Computed values

amorphous Ga-Zn-O with Ga:Zn = 5:1, Ga atom (bonded to 5 O at 1.87 to 1.94 Å), quenched, defect-free, sample ID 1 / HSE06 on r2SCAN geometries (remark: such values missed their lab check; a learned potential made the glass) / ⁷¹Ga QCC (C_Q) 12.2 MHz